{"compound": "sinoite (Si2N2O)", "system": "Ni-on-Si substitution (Ni_Si), charge +1, spin 5/2, about C1 symmetry, nucleus: Si with 1 O at 1.61 Å and 3 N at 1.71 to 1.75 Å, 3.04 Å from the atom with the most spin, mean of 2 alike", "method": "HSE06", "remark": "the isotropic part lacks core polarization", "isotropic ²⁹Si hyperfine coupling a [MHz]": 4.82, "axial ²⁹Si hyperfine coupling b (A∥ = a + 2b) [MHz]": -0.26}
{"compound": "NiSi", "space_group": "#62", "system": "randomly distributed substitutional Zn on Si sites, defect-to-lattice-site ratio 12.0:100, corresponding to 24% of the silicon positions", "method": "PBEsol", "remark": "a cell changed shape, which a film might not allow", "root-mean-square displacement of the atoms from their lattice sites [Å]": 0.14, "largest principal strain against the perfect crystal at equal volume (in any cell, uncertain by up to 2 points) [%]": 8.8}
{"compound": "gaseous GaCl2(hfac)", "system": "name: dichloro(hexafluoroacetylacetonato)gallium", "method": "G0W0@ωB97X-D3(BJ)//ωB97X-D3(BJ)", "binding energy of occupied level 1 (counted from the highest, with levels of like energy grouped) [eV]": 11.0}
{"compound": "a bilayer of PtSSe (Se-Pt-S from the bottom) on PtSe2 in AbC BaC stacking", "system": "sites lettered from the bottom, anions in capitals, strained to a common lattice", "method": "rev-vdW-DF2 with spin-orbit coupling", "remark": "not checked against measurements", "calculated band gap [eV]": 0.61}
{"compound": "single H adatom on uncoated MgO(100)", "method": "rev-vdW-DF2", "remark": "the same calculation in r2SCAN+rVV10 missed its lab check on barriers; the program warned about an electronic state", "hopping diffusion barrier in the easiest direction [eV]": 0.446}
{"compound": "hydroxylated α-Al2O3(1-102), with 4.1 terminal OH and 4.1 bridging OH per nm²", "system": "surface Al atom (bonded to 5 O, and to Cl of the adsorbate; 1.6 Å below the adsorbate-free surface's top heavy atom) beside reacted SiCl4 (split into Cl3Si (on O) and Cl (on Al)), coverage 0.82 per nm²", "method": "r²SCAN on r²SCAN+rVV10 geometries", "remark": "other products may be lower", "Bader charge of Al (ground state) [e]": 2.50, "Bader charge of Al (with the core hole, counting its charge) [e]": 2.87}
{"compound": "gas-phase DEA channel FeF(CO)3 + e⁻ → FeF(CO)2⁻ + CO", "method": "CCSD(T)//ωB97X-D3(BJ)", "remark": "not checked against measurements; some of this molecule's thresholds have a large triples correction; a ground state's spin is unsure", "thermochemical threshold energy at 0 K [eV]": -1.10}
{"compound": "aqueous conversion of [Cu(C4H5NO4)(H2O)2] (square pyramidal, doublet, ligand bound by 1 amine N and 2 carboxyl O) to [Cu(C4H5NO4)(H2O)3] (square pyramidal, doublet, ligand bound by 1 amine N and 1 carboxyl O)", "system": "balanced by liquid water; ligand, in any protonation state: L-aspartate", "method": "LC-ωPBE-D3(BJ)/SMD//B3LYP-D4 with no outer waters", "remark": "not checked against measurements", "standard Gibbs energy change at 25 °C [kJ/mol]": 2.1}